Simulation summary

According to HSE06, the H–C complex (H(i)–C(Si)) in c-elemental silicon (charge 0, spin 1/2, about C3v symmetry, nucleus: Si with 4 Si at 2.31 to 2.35 Å, 2.31 Å from the atom with the most spin, mean of 3 alike) (remark: the isotropic part lacks core polarization) has a principal ²⁹Si hyperfine value (smallest in size) of 13.5 MHz, a principal ²⁹Si hyperfine value (middle in size) of 14.1 MHz and a principal ²⁹Si hyperfine value (largest in size) of 16.6 MHz.